Computed values

Q: What does HSE06+D3(BJ) give for V3S2Se4 [P3m1] (on the lattice of Mo3S2Se4)?
A: The magnetic moment is 0.33 μ_B/atom.

Task: estimate the hybrid DFT (HSE06) result for LaLiCdAs2 [P3m1] (+1.5% biaxial strain in the (0001) plane, other dimensions held).
Answer: calculated smallest valence-to-conduction band gap at the same k-point 1.459 eV, harmonic average of the effective mass of holes over crystal directions 0.228 m_e, energy difference ΔE with respect to the unstrained lattice 4.698 meV atom⁻¹ and average in-plane normal stress (+ tensile, − compressive) 2.026 GPa

Q: What does DFT (r2SCAN) give for CaSiP2O8 [C2/c] (-3.6% uniaxial strain along [001])?
A: The energy difference ΔE with respect to the unstrained lattice is 7.390 meV atom⁻¹ and the applied uniaxial stress (σ > 0 for tension) is -5.524 GPa.

Task: estimate the MACE-MPA-0 (machine-learned potential) result for Au8Li [I4/mmm] (on the lattice of Pt8Li).
Answer: G_VRH 52.21 GPa, Young's modulus E in the Hill approximation 147.4 GPa, elastic stiffness coefficient c11 374.7 GPa, elastic stiffness coefficient c12 208.9 GPa, elastic stiffness coefficient c13 260.2 GPa and elastic stiffness coefficient c33 309.2 GPa

Q: What does DFT (r2SCAN) give for Re3Pb [P4mm]?
A: The mean atomic volume is 18.0 Å³/atom.

Q: What does hybrid DFT (HSE06) give for Eu2H3Cl [P-3m1] (+0.8% biaxial strain in the (0001) plane) (remark: doubtful: the result may have an error that comes from the set-up or the analysis)?
A: The energy difference ΔE with respect to the unstrained lattice is -0.188 meV atom⁻¹.

Task: estimate the DFT (PBEsol) result for SrCa3Zn2N2As2 [Pm].
Answer: formation enthalpy -0.91 eV/atom

Task: estimate the rev-vdW-DF2 result for C12H6N2O2S2 [P21/c] (at 6 GPa).
Answer: calculated bandgap 0.80 eV